r²SCAN on HSE06 geometries run on HfZrO4 (Pc), vacancy on the O sublattice paired with a Mg dopant on a Hf site, polar orthorhombic phase, Hf and Zr in alternate (001) planes, charge -1, spin 1/2, on the O site with 2 Hf and 1 Zr at a mean 2.11 Å, about C1 symmetry, nucleus: O with 1 Hf at 2.07 Å and 2 Zr at 2.07 to 2.17 Å, 4.21 Å from the atom with the most spin finished: quadrupole coupling eQVzz/h of ¹⁷O = -1.31 MHz, net spin on the atom (in its Voronoi cell) = 0.028 electrons
r²SCAN on HSE06 geometries run on m-HfO2, W dopant on a Hf site paired with a Ca dopant on a Hf site, charge +1, spin 1/2, about C1 symmetry, nucleus: O with 2 Hf at 2.09 to 2.22 Å and 1 Ca at 2.27 Å, with the most spin (remark: this charge is never the stable one) finished: quadrupole coupling eQVzz/h of ¹⁷O = -13.2 MHz, net spin on the atom (in its Voronoi cell) = 0.744 electrons
r²SCAN on HSE06 geometries run on HfSiO4 (I41/amd), Al on Si's site next to N on O's site, charge +1, spin 1/2, about C1 symmetry, nucleus: O with 1 Si at 1.60 Å and 2 Hf at 2.13 to 2.33 Å, 2.49 Å from the atom with the most spin (remark: this charge is never the stable one) finished: quadrupole coupling eQVzz/h of ¹⁷O = -2.71 MHz, net spin on the atom (in its Voronoi cell) = 0.055 electrons
r²SCAN on HSE06 geometries run on monoclinic ZrO2, Se dopant on an O site, charge +3, spin 1/2, on the O site with 3 Zr at a mean 2.09 Å, about C1 symmetry, nucleus: O with 4 Zr at 2.12 to 2.31 Å, 2.94 Å from the atom with the most spin (remark: this charge is never the stable one) finished: quadrupole coupling eQVzz/h of ¹⁷O = -0.73 MHz, net spin on the atom (in its Voronoi cell) = 0.028 electrons
r²SCAN on HSE06 geometries run on theta-Al2O3, vacancy on the Al sublattice paired with a N dopant on an O site, charge +3, spin 1/2, on the Al site with 4 O at a mean 1.77 Å and the O site with 3 Al at a mean 1.83 Å, about Cs symmetry, nucleus: O with 3 Al at 1.76 to 1.86 Å, 2.99 Å from the atom with the most spin, mean of 2 alike finished: quadrupole coupling eQVzz/h of ¹⁷O = 3.44 MHz, net spin on the atom (in its Voronoi cell) = 0.008 electrons
r²SCAN on HSE06 geometries run on β-Ga2O3 (C2/m), Zr on Ga's site next to interstitial O, charge 0, spin 1/2, on the Ga site with 6 O at a mean 2.00 Å, about C1 symmetry, nucleus: O with 1 Ga at 2.00 Å, 2 O at 2.05 to 2.19 Å and 1 Zr at 2.08 Å, part of the defect and with the most spin (remark: this charge is never the stable one) finished: quadrupole coupling eQVzz/h of ¹⁷O = -7.70 MHz, net spin on the atom (in its Voronoi cell) = 0.591 electrons